- gaseous NbF4(NHMe)⁺, doublet, cation of: tetrafluoro(methylamido)niobium: ωB97X-D3(BJ) (remark: the ion is at best metastable) Hirshfeld partial charge on niobium 1.27 e, Hirshfeld charge per F atom -0.16 e, Hirshfeld charge on the methylamido ligand 0.37 e, Hirshfeld ρs(Nb) 0.03, integrated spin density on each F atom (Hirshfeld partitioning) 0.00, Hirshfeld spin population on the methylamido ligand 0.95
- gaseous NbH3⁻, quartet, anion of: niobium trihydride: ωB97X-D3(BJ) Hirshfeld partial charge on niobium -0.13 e, Hirshfeld charge per H atom -0.29 e, Hirshfeld ρs(Nb) 2.90, integrated spin density on each H atom (Hirshfeld partitioning) 0.04
- gaseous NbO(NH2)3⁺, doublet, cation of: triamidooxoniobium: ωB97X-D3(BJ) Hirshfeld partial charge on niobium 1.00 e, Hirshfeld partial charge on oxygen -0.34 e, min. Hirshfeld charge, single NH2 ligand -0.01 e, highest Hirshfeld charge on an NH2 ligand 0.35 e, Hirshfeld ρs(Nb) -0.05, Hirshfeld ρs(O) 0.00
- gaseous Nb(OEt)2⁺, triplet, cation of: diethoxoniobium: ωB97X-D3(BJ) Hirshfeld partial charge on niobium 0.98 e, Hirshfeld charge on each ethoxo ligand 0.01 e, Hirshfeld ρs(Nb) 1.94, Hirshfeld spin population on each ethoxo ligand 0.03
- gaseous NbBr2⁺, triplet, cation of: niobium dibromide: ωB97X-D3(BJ) Hirshfeld partial charge on niobium 0.90 e, Hirshfeld charge per Br atom 0.05 e, Hirshfeld ρs(Nb) 1.96, integrated spin density on each Br atom (Hirshfeld partitioning) 0.02
- gaseous Nb(SH)3, name: tris(sulfanyl)niobium: ωB97X-D3(BJ) (remark: the neutral has a lower form) Hirshfeld partial charge on niobium 0.49 e, least positive Hirshfeld charge on one sulfanyl ligand -0.19 e, most positive Hirshfeld charge on one sulfanyl ligand -0.15 e, Hirshfeld ρs(Nb) 1.82, lowest Hirshfeld spin population on one sulfanyl ligand 0.05, highest Hirshfeld spin population on one sulfanyl ligand 0.09
- gaseous Nb(NtBu)F3, name: (tert-butylimido)trifluoroniobium: ωB97X-D3(BJ) Hirshfeld partial charge on niobium 1.00 e, tert-butylimide ligand charge (Hirshfeld) -0.18 e, Hirshfeld charge per F atom -0.27 e
- gaseous Nb(NtBu)(OH)3, name: (tert-butylimido)trihydroxoniobium: ωB97X-D3(BJ) Hirshfeld partial charge on niobium 0.91 e, tert-butylimide ligand charge (Hirshfeld) -0.27 e, Hirshfeld group charge of each hydroxido ligand -0.22 e
- gaseous NbF5(NH3)⁺, doublet, in loosely held pieces, cation of: amminepentafluoroniobium: ωB97X-D3(BJ) Hirshfeld partial charge on niobium 1.22 e, least positive Hirshfeld charge at a single F center -0.25 e, highest net charge on an individual fluorine atom from Hirshfeld population analysis -0.19 e, Hirshfeld ρs(Nb) 0.00, integrated spin density on each F atom (Hirshfeld partitioning) 0.00
- gaseous Nb(NtBu)H2⁻, triplet, anion of: (tert-butylimido)dihydridoniobium: ωB97X-D3(BJ) Hirshfeld partial charge on niobium 0.15 e, tert-butylimide ligand charge (Hirshfeld) -0.57 e, Hirshfeld charge per terminal H on the central Nb atom -0.29 e, Hirshfeld ρs(Nb) 1.95, Hirshfeld spin population summed over the atoms of the tert-butylimido (NtBu) ligand 0.00, Hirshfeld Nα − Nβ for each terminal H on the central Nb 0.03
- gaseous NbO(NH2)⁻, quartet, anion of: amidooxoniobium: ωB97X-D3(BJ) (remark: a ground state's spin is unsure) Hirshfeld partial charge on niobium -0.09 e, Hirshfeld partial charge on oxygen -0.57 e, net Hirshfeld charge on the amido (NH2) group -0.35 e, Hirshfeld ρs(Nb) 2.94, Hirshfeld ρs(O) 0.00, Hirshfeld spin density on the amido ligand 0.07
- gaseous NbF2Cl2⁺, singlet, cation of: dichlorodifluoroniobium: ωB97X-D3(BJ) Hirshfeld partial charge on niobium 1.15 e, Hirshfeld charge per F atom -0.13 e, Hirshfeld charge per Cl atom 0.06 e